DFT results

| Compound | Space group | System | Theory | Remark | Result |
|---|---|---|---|---|---|
| InGaZnO4 in a low-density amorphous state at 5.53 g/cm³ | - | defect-free, quenched sample 7 | r2SCAN ΔSCF | such values missed their lab check; a learned potential made the glass | shift in the average binding-energy separation (O 1s minus In 3d) with respect to crystalline In2O3 0.04 eV; change in the average O 1s − Ga 2p binding energy difference relative to crystalline β-Ga2O3 -0.34 eV; shift in the average binding-energy separation (O 1s minus Zn 2p) with respect to crystalline ZnO -0.38 eV |
| Ti + Cl dissociation channel of the isolated TiCl molecule | - | - | ωB97M-V//ωB97X-D3(BJ) | not checked against measurements; a ground state's spin is unsure | bond dissociation energy at 0 K 4.33 eV |
| bare ruthenium(0001) | - | H2O adsorbed on a full inhibitor layer of (dimethylamino)trimethylsilane (bound by SiMe3(NMe2) → SiC5H14N* + ½ H2; 1.9 per nm²), 1.57 nm² cell | transition-state theory on optB88-vdW//r2SCAN+rVV10 | r2SCAN+rVV10 missed its lab check on layers' densities and losses | Arrhenius E_des for intact molecular desorption at 250 °C 0.32 eV; log10 of the rate coefficient for molecular desorption in s⁻¹ at 150 °C 12.0; log10 of the rate coefficient for molecular desorption in s⁻¹ at 250 °C 12.8 |
| amorphous ternary oxide containing indium and gallium in a mole ratio of 1 to 2 | - | O atom (bonded to 1 In and 2 Ga; 3.47 Å from the defect) at interstitial H (charge +1; as a hydroxyl; nearest metals Ga at 2.5 Å, Ga at 2.6 Å, In at 2.7 Å, Ga at 2.7 Å and In at 2.9 Å) | HSE06 on r2SCAN geometries | such values missed their lab check; a learned potential made the glass; includes a lasting rearrangement of the glass | ¹⁷O quadrupolar coupling constant C_Q 4.35 MHz |
| perovskite SrTiO3 supercell of 4 formula units with 2 Sr replaced by Na and 1 O removed | - | lowest arrangement found, stress-free, space group Cm, pseudocubic axes a ≤ b ≤ c, single domain at 0 K and fixed strain | r2SCAN+rVV10 with PBEsol's Born charges and ε∞ | this method missed its lab check; omits the quantum motion that keeps real SrTiO3 non-polar | differential permittivity along a averaged over fields from −1 to +1 MV/cm 43.0; induced polarization P_ind (1 MV/cm, E ∥ a) 3.72 μC cm⁻²; energy storage density (ESD) for a field of 1 MV/cm parallel to a 1.82 J/cm³ |
| Al3Os2 | I4/mmm | point defect V_Al, site of multiplicity 4 and symmetry 4mm | DFT-r2SCAN | - | ΔV_rel, 125-site supercell -6.4 Å³ |
| amorphous 1:1:2 indium-gallium-zinc oxide | - | O atom (bonded to 1 In and 3 Zn at 1.95 to 2.16 Å), defect-free, quenched sample 6 | LAK on r2SCAN geometries | such values missed their lab check; a learned potential made the glass | ¹⁷O quadrupolar coupling constant C_Q -2.28 MHz |
| Si vacancy near the interface of HfO2/SiO2 on Si0.75Ge0.25(001) strained to Si | - | 7.3 Å into the Si0.75Ge0.25 from interface 1, the upper (001) face of Si0.75Ge0.25 against SiO2, at a site bonded to 2 Ge + 2 Si, Fermi level at the VBM of Si0.75Ge0.25, against Si | DFT-r2SCAN | one site in one model; not converged with the cell's size; not checked against measurements | formation energy, charge state 0 3.29 eV; formation energy, charge state -1 3.47 eV; formation energy, charge state -2 4.00 eV |
| layered hexagonal (held flat) ZnO with uncompensated vacancies on 4.17% of the O sites | - | stress-free, Zn48O46 cell | HSE06 on r2SCAN+rVV10 geometries | not checked against measurements | relative energy (wurtzite phase = 0) 138.0 meV per formula unit |
| NbSi2 (niobium disilicide) | P6_222 | point defect Co_Nb | RPBE | not checked against measurements; it's magnetic in only some functionals | relative formation energy of Co (most stable site = 0) under extreme Nb-rich conditions, at which a native defect forms at no energy cost 2.63 eV; relative formation energy of Co (most stable site = 0) under extreme Si-rich conditions, at which a native defect forms at no energy cost 0.00 eV; formation energy above that of the most favorable Co site, for chemical potentials at the middle of their allowed range 0.00 eV |
| the aqueous cleavage of the Si-O bond of Si(OH)3-OAl(OH)2(H2O) (a cluster model of a silicate of Al) by water | - | 3 further explicit waters, in pure water, associative path | ωB97M-V/SMD//B3LYP-D4 | this method missed its lab check; the metal has fewer neighbors than in many solids, so may react far more easily than its film; the metal may hold too few waters; forms with a further bridge, which can be much lower, were left out | contribution of the gas-phase electronic energy to Δ‡G at T = 25 °C 62.2 kJ mol⁻¹; continuum solvation contribution to ΔG‡ at 25 °C 23.2 kJ mol⁻¹; contribution of the zero-point energy change to the free energy of activation at 25 °C -6.4 kJ mol⁻¹; thermal enthalpy correction to ΔG‡ (excluding ZPE) at 25 °C -3.9 kJ mol⁻¹; −TΔ‡S (25 °C) 8.2 kJ mol⁻¹ |
| gaseous AlCl(NCO)⁻ | - | singlet, anion of: chloro(isocyanato)aluminium | ωB97X-D3(BJ) | - | aluminum–chlorine distance 2.270 Å; aluminum–nitrogen distance 1.910 Å; Cl-Al-N bond angle 96 ° |
| amorphous HfO2 surface with an OH density of 6.7 nm⁻² | - | dimethylbis(methylcyclopentadienyl)hafnium adsorbed on a full inhibitor layer of (dimethylamino)trimethylsilane (bound by SiMe3(NMe2) + H* → SiC3H9* + C2H7N; 2.5 per nm²), less one molecule per cell,, 1.19 nm² cell | r2SCAN+rVV10 | one patch of a glass that a learned potential made | d(H_ads–O_surf), shortest 2.31 Å; z-position of the precursor Hf relative to the top heavy atom of the undisturbed layer -0.2 Å; net Bader charge on the adsorbed molecule -0.01 e |
| atomic Al adsorbed on Al-terminated θ-CuAl2(001) precovered with 10.9 Al per nm² | - | 1.46 nm² cell | optB88-vdW//rev-vdW-DF2 | the same calculation in rev-vdW-DF2 missed its lab check on clean surfaces; an adsorbed state may be short-lived | formation energy relative to Al(s) -0.08 eV; E_ads − E_ads(clean surface), positive if weaker -0.08 eV |
| an O vacancy near the interface of SiO2 on the polar faces of Al0.25Ga0.75N | - | 1.0 Å into the amorphous SiO2 from interface 1, the metal face, (0001), of Al0.25Ga0.75N against SiO2, total charge 0, reaction: the O vacancy + H2 → 2 H on its cations | r2SCAN+rVV10 + transition-state theory with a kT/h prefactor | one path at one site in one model; not checked against measurements | common logarithm of the zero-point-corrected back-reaction rate in s⁻¹ at 125 °C -2.7; common logarithm of the zero-point-corrected back-reaction rate in s⁻¹ at 400 °C 3.9 |
| NiAl (nickel monoaluminide) | Pm-3m | step edge parallel to [1-11] between (110) terraces, unreconstructed, one layer high, from the vicinal (6 5 -1) surface with terraces 12.9 Å wide, for the Ni atom with 12 neighbours within 2.98 Å | DFT-PBEsol | - | z − z_bulk (z along the outward normal of the vicinal surface) 0.06 Å; mean bond strain with respect to the bulk crystal 0.4 %; centre of gravity of the occupied d states referenced to the Fermi energy -2.11 eV |